DFT results

the reaction AlH(CH3)2* → Al(CH3)2* + H* on Al-terminated RuAl(100) precovered with 6.5 CH3 per nm² (1.07 nm² cell) was studied in r²SCAN+rVV10//rev-vdW-DF2 (remark: the same calculation in rev-vdW-DF2 missed its lab check on clean surfaces' barriers; the layer rearranges into a higher form than its reference, and a lower one may exist; an adsorbed state may be short-lived; the barrier may be too high, as the path starts above the reactants' lowest state), where its reverse activation energy relative to the separately adsorbed products equals 1.05 eV.
Within DFT-HSE06, Ir on Ga's site in beta-Ga2O3 (space group C2/m) (charge +1, spin 1/2, on the Ga site with 6 O at a mean 2.00 Å, about Cs symmetry, nucleus: Ir with 6 O at 1.95 to 2.04 Å, part of the defect and with the most spin) is found to have a N↑ − N↓ in the atom's Voronoi cell of 0.711 electrons, a l = 0 projected spin population in the atom's PAW sphere of 0.048 electrons, a N_p↑ − N_p↓ in the atom's PAW sphere of 0.004 electrons and a d-projected spin magnetization within the atom's PAW sphere of 0.709 electrons.
Within DFT-r2SCAN, an In atom (bonded to 5 O and 1 H; to 6 O without the defect; 1.98 Å from the defect) at an O vacancy holding one H (charge +1; as H on metal; the missing O was bonded to 3 In and 1 Zn; nearest metals In at 2.0 Å, In at 2.1 Å, Zn at 2.5 Å, In at 2.6 Å and Zn at 3.2 Å) in amorphous indium gallium zinc oxide with an atomic ratio of In:Ga:Zn = 2:1:3 (remark: not checked against measurements; a learned potential made the glass; without the cell's charged background, about 0.2 eV higher per unit of positive charge; with the core hole its sign may differ) is found to have an initial-state ΔBE(In 1s) vs. the In mean in the defect-free film of 0.36 eV and an initial-state In 1s core-level binding energy shift relative to the same atom in the defect-free structure of 0.23 eV.
Random substitution of aluminum by lanthanum in Al2 La1 (space group No. 227) (c = 5.9/100 per lattice site, or 9% relative to Al sites only, static ions, directional average) was studied in LDA + Kubo-Greenwood on PBEsol geometries (remark: from only two cells), where its residual resistivity ρ_0 equals 127 μΩ cm and its residual electrical resistivity normalized by defect concentration equals 22 μΩ cm per % of sites.
Within r²SCAN+rVV10//rev-vdW-DF2, CH₃I(ads) → CH₃(ads) + I(ads) on HfSi(210) (Si termination, b < c < a setting) (remark: the same calculation in rev-vdW-DF2 missed its lab check) is found to have a barrier height from the adsorbed reactant to the transition state of 0.70 eV and a transition-state energy relative to the gas-phase reactant of -0.35 eV.
Within r²SCAN ΔSCF on r²SCAN+rVV10 geometries, a Cl atom (in Cl3Si; bonded to Si, and to Co of the surface; one of 2 alike) of the adsorbed product of the step SiCl4 → SiCl3* + Cl* on bare Co(0001) (coverage 1.19 per nm²) (remark: not checked against measurements; the product may have lower forms) is found to have a ΔBE(Cl 2p3/2) vs. Cl bonded to Si in SiCl₄(g) (adsorbate-free surface work function Φ added) of -2.77 eV, a Cl 2p3/2 BE shift, initial-state part (adsorbate-free surface WF added, reference: Cl bonded to Si in gas-phase SiCl₄) of 0.10 eV and an electronic relaxation part of the work-function-corrected chlorine 2p3/2 XPS shift vs. Cl attached to Si in SiCl₄ vapour (Φ of the adsorbate-free surface added) of -2.87 eV.
A Si atom (bonded to 3 H and Si) of intact adsorbed Si2H6 on HfO₂(001) (monoclinic, clean surface) (θ = 0.95 nm⁻²) was studied in r²SCAN+rVV10 (remark: the surface is metastable, as it has a lower form; at best metastable, as a reacted form is lower; a bond of the surface opens), where its internuclear distance of the silicon-hydrogen bond equals 1.48 Å, its Si–Si bond length equals 2.33 Å and its Δz above the uppermost heavy atom of the adsorbate-free surface equals 3.2 Å.
an extra V atom in amorphous W50Si20N30 (relaxed from the largest voids, mean over sites) was studied in PBEsol on r²SCAN geometries (remark: not checked against measurements; a learned potential made the glass; the glass settled further at some sites), where its E_sol (ref. bulk V) equals -1.05 eV.